Task: estimate the RPBE + dilute-defect thermodynamics result for Ru2Si in #62 (0.2 at.% Ru-rich) (remark: the same calculation in r2SCAN missed its lab check on diffusion in compounds).
Answer: effective activation energy at 300 °C of diffusion by the Ru vacancy, formation plus migration (along a) 3.38 eV and effective activation energy at 300 °C of diffusion by the Si vacancy, formation plus migration (along a) 4.04 eV